monoclinic MnCoSb2As2 in Pm, No. 6, pressure: 8 GPa by PBE -> calculated VBM–CBM gap 0.0 eV
hexagonal Li3Bi in P63/mmc, No. 194, uniaxial strain ε = +0.8% along [11-20] by GW (G0W0@PBE) -> calculated VBM–CBM gap 0.8 eV [measured: unstrained Li3Bi (Fm-3m): band gap 0.7 eV (thermal gap)]
InGa5N6 in R3 by PBEsol (remark: doubtful: it includes the strain energy of another functional's geometry) -> formation enthalpy -0.6 eV/atom
CdZnSe2 in P3m1 by Stillinger-Weber (force field) -> Voigt–Reuss–Hill shear modulus 30.09 GPa, VRH Young's modulus 77.38 GPa, energy relative to the P-4m2 phase 5.67 meV per atom